First-principles data

Be₄GeRu [F-43m, no. 216] was studied in optPBE-vdW, where its incompressibility equals 156 GPa.